First-principles data

compound & space group & case & method & remark & electron effective mass [m_e] & experiment \\
\hline
AlCdAgTe₃ & Cm, no. 8 & +0.8% biaxial strain parallel to (001) & hybrid DFT (HSE06) & - & 0.13 & - \\
C₈H₅ClN₄ & P1̄, no. 2 & at p = 4.5 GPa & DFT (LDA) & - & 1.24 & - \\
wollastonite-type calcium metagermanate & - & - & DFT (r2SCAN) & - & 0.45 & - \\
AgSrTeBr & P4/nmm, no. 129 & - & DFT (r2SCAN) & - & 0.22 & - \\
KNaCdSnS4 & I-4 & - & hybrid DFT (HSE06) & - & 0.30 & - \\
C₆Al₂Cl₁₀N₂Te₄ & P1̄, no. 2 & - & HSE06+D3(BJ) & doubtful & 1.51 & - \\
n-decane (C₁₀H₂₂) & - & - & HSE06+D3(BJ) & - & 2.42 & - \\
C5H5ClIAs & P21/m & - & r²SCAN+D3(BJ) & doubtful & 1.67 & - \\
indium(II) sulfide (InS) & Pnnm, no. 58 & - & DFT (r2SCAN) & - & 0.37 & electron mass = 0.4 m_e (orthorhombic) \\
BeHgSiSe4 & I-4 & - & DFT (PBEsol) & - & 0.15 & - \\
Cu₂In₂Sr₃O₅Se₂ & I4/mmm, no. 139 & - & DFT (PBEsol) & doubtful: the gap is so narrow that the bands may be inverted & 0.09 & - \\
KBaSb & F-43m & - & hybrid DFT (HSE06) & - & 0.23 & - \\
BaKAs & F4̄3m, no. 216 & lattice fixed to that of KBaSb & DFT (r2SCAN) & - & 0.23 & - \\
Cs₂SCl₄Br₂ & I4/mmm, no. 139 & - & HLE16 & - & 1.37 & - \\
NbZnAgO₄ & I4̄, no. 82 & - & MS-B86bl & - & 0.62 & - \\
CuBiSrS₂Se & Cmcm, no. 63 & - & DFT (r2SCAN) & - & 0.32 & - \\
Cs2NaYbCl6 & Fm-3m & -2.4% biaxial strain in the (001) plane & DFT (r2SCAN) & - & 1.12 & - \\
Ag₆AsPS₆ & R3, no. 146 & - & DFT (PBEsol) & - & 0.45 & - \\
AgLuBaS₃ & Cmcm, no. 63 & - & DFT (r2SCAN) & - & 0.64 & - \\
tetragonal lead(II) titanate & - & - & TASK & doubtful: the result may have an error that comes from the set-up or the analysis & 1.13 & - \\
CaPtO3 & Cmcm & - & TASK & - & 1.18 & - \\
Sn₂CdPb₂S₅ & R3̄m, no. 166 & - & mBEEF & doubtful & 0.29 & - \\
W₂S₃Se & Cm, no. 8 & -1.2% biaxial strain parallel to (100) & rev-vdW-DF2 & doubtful & 0.50 & - \\
Al₇PAs₂Sb₄ & R3m, no. 160 & - & DFT (r2SCAN) & - & 0.18 & - \\
BiSbOS₂ & P4/nmm, no. 129 & - & BEEF-vdW & - & 0.13 & - \\
C₈H₇BrS₂ & P1̄, no. 2 & - & rVV10 & - & 2.85 & - \\
Si₃Bi₄ & P4̄3m, no. 215 & - & DFT (r2SCAN) & doubtful: the gap is so narrow that the bands may be inverted & 0.26 & - \\
AlGa₇Te₂Se₆ & P3m1, no. 156 & +1% axial strain in the [11̄00] direction & r²SCAN+D3(BJ) & - & 0.43 & - \\
Ta₂Lu₃Y₃O₁₄ & C2, no. 5 & [010]–[001] shear strain: +2.4% & DFT (PBEsol) & - & 1.15 & - \\
Zn₃MgSeTe₃ & P3m1, no. 156 & lattice fixed to that of MgCd₃SeTe₃ & hybrid DFT (HSE06) & - & 0.13 & - \\
Pt₅O₈ & F4̄3m, no. 216 & - & DFT (r2SCAN) & doubtful: the gap is so narrow that the bands may be inverted & 1.18 & - \\
C₁₂H₆S₆ & C2/c, no. 15 & - & vdW-DF3-opt1 & - & 2.58 & - \\